compound  symmetry  method  remark  highest zone-center phonon frequency [cm-1]
HfRuSi  Pnma  PET-OMAD-S (machine-learned potential)  without LO-TO splitting  402
Ti7Cr6  R-3m  PET-OMat-S (machine-learned potential)  without LO-TO splitting  357
RuRh2Pt  P4mm  DFT-PBEsol  without LO-TO splitting  242
Ta2TiSiC4  P3m1  DFT-PBEsol  without LO-TO splitting  716
Pb3CdSnS5  R3m  DFT-PBEsol  without LO-TO splitting  242
LaFe  R-3m  DFT-r2SCAN  doubtful: it relaxed to a cell whose proportions differ from the given one's by over 8%; without LO-TO splitting  229
YSc4N5  I4/m  DFT-PBEsol  without LO-TO splitting  566
AlPS4  C2/m  rVV10  without LO-TO splitting  569
IrCo4Ni3  P3m1  MACE-MPA-0 (machine-learned potential)  without LO-TO splitting  251
Y2Co2Ga  Cmmm  DFT-r2SCAN  doubtful; without LO-TO splitting  297
Mg4Pd2Ag3  P-3m1  EAM (force field)  without LO-TO splitting  318
Fe3As  P63/mmc  DFT-PBEsol  without LO-TO splitting  284
Ti4Mo3  Cm  PET-MAD-S 1.6 (machine-learned potential)  without LO-TO splitting  265
InGeBr3  R-3  DFT-PBEsol  without LO-TO splitting  160
Ca3Pt2Au  Cmmm  MACE-MPA-0 (machine-learned potential)  without LO-TO splitting  192
Sr2Ni3  Immm  DFT-PBEsol  without LO-TO splitting  232
CaCu2Si  R-3m  DFT (LDA)  without LO-TO splitting  364
Sc2ZrIn  I4/mmm  MACE-MPA-0 (machine-learned potential)  without LO-TO splitting  180
Zr2TiS4Se2  Cm  PET-OMat-S+D3(BJ) (machine-learned potential)  without LO-TO splitting  336
SrTiSb2  R-3m  DFT-PBEsol  without LO-TO splitting  215
LaZn2In  Pmma  SevenNet-l3i5 (machine-learned potential)  without LO-TO splitting  173
Ba2Pt6GeAs  R-3m  DFT-PBEsol  without LO-TO splitting  291
MnAuCuAl  F-43m  MACE-MPA-0 (machine-learned potential)  without LO-TO splitting  239
Au2Ag7Ga2  C2/m  PET-MAD-S 1.6 (machine-learned potential)  without LO-TO splitting  180